First-principles data

Task: estimate the r²SCAN result for Ag diffusion along the coincidence interface of Ir(111) with O-terminated α-quartz SiO2(0001) (matched at 13:4 surface cells, rotated by 13.9°, SiO2 strained by -0.4% and -0.4%) (remark: this method missed its lab check; an idealized interface).
Answer: Q = E_f + Em along [-101] (E_f = 0 if no defect must form) 1.79 eV, Q = E_f + Em along [1-21] (E_f = 0 if no defect must form) 1.79 eV, minimum activation energy over directions, referenced to bulk diffusion -2.25 eV and difference between grain-boundary and bulk activation energies plus segregation energy (lowest-barrier direction) -3.98 eV

Task: estimate the PBEsol at r2SCAN's lattice result for the Si_Ga-Si_Ga associate in GaP (charge 0, Cs symmetry, local vibrational mode: the 2nd highest of 6) (remark: the structure may be metastable in r2SCAN).
Answer: harmonic vibrational frequency (64-site supercell, single k-point) 470 cm-1

Q: What does r2SCAN with semicore states give for an O atom (bonded to 2 In, 1 Ga and 1 Zn at 1.91 to 2.40 Å) in amorphous In-Ga-Zn oxide (In:Ga:Zn = 3:2:1) (defect-free, quenched sample 3) (remark: such values missed their lab check; a learned potential made the glass)?
A: The C_Q(¹⁷O) is 4.43 MHz.

Task: estimate the GGA-PBEsol result for intragranular diffusion of Cl in bulk Ru (remark: the same calculation in r2SCAN missed its lab check).
Answer: E(substitutional Cl) − E(most stable Cl state there) 0.00 eV, relative energy of the substitutional Cl–vacancy pair on Ru sites, referenced to the most stable Cl state there 1.57 eV and interstitial or interstitialcy Cl defect energy, with the most stable Cl state there as zero 3.12 eV

Task: estimate the HSE06 on r2SCAN geometries result for an H atom (neighbours Ga at 1.57 Å (which has 3 O), Ga at 1.85 Å (3 O); nearest O at 2.51 and 2.72 Å; H at 2.08 Å) at an O vacancy holding two H (charge 0; as two H on metals; the missing O was bonded to 2 Ga and 1 Zn; nearest metals Ga at 1.7 Å, Ga at 2.0 Å, Zn at 2.4 Å, Zn at 3.0 Å and Zn at 3.3 Å) in a-Ga-Zn-O (cation ratio Ga:Zn = 1:1) (remark: such values missed their lab check, which had only other elements; a learned potential made the glass).
Answer: nuclear quadrupole coupling constant C_Q of ²H 0.103 MHz and quadrupolar asymmetry parameter ηQ 0.06

Task: estimate the HSE06+D3(BJ)//r2SCAN+rVV10 result for monolayer WS2 with an adsorbed Nb_6 cluster (lowest form found, unreacted with the surface) (remark: the same calculation in r2SCAN+rVV10 missed its lab check).
Answer: mean adsorption energy per atom relative to free atoms (positive = exothermic) 4.52 eV and energy required to break up into separate 4- and 2-atom clusters on the surface 3.93 eV

Task: estimate the r2SCAN with semicore states result for a Ga atom (bonded to 4 O at 1.78 to 1.95 Å) in amorphous In-Ga oxide (In:Ga = 1:5) (defect-free, quenched sample 6) (remark: such values missed their lab check; a learned potential made the glass).
Answer: ⁷¹Ga QCC (C_Q) 23.3 MHz

Q: What does HSE06 + one-dimensional multiphonon theory give for the Mg_C defect in diamond (C) (net spin 3 μB at charge +1 and 2 μB at charge 0) (remark: other routes probably dominate; such values missed their lab check badly, and real capture can be far faster)?
A: The direct multiphonon hole capture cross-section at 300 K, charge state 0 is 6e-23 cm², the direct multiphonon hole capture cross-section at 150 K, charge state 0 is 6.3e-23 cm², the direct multiphonon hole capture cross-section at 450 K, charge state 0 is 1e-22 cm², the nonradiative hole capture coefficient at 300 K, direct multiphonon emission, for a centre initially in charge state 0 is 9e-16 cm³/s and the thermal activation energy of σp near 300 K, hole capture by the defect in charge state 0 is 0.02 eV.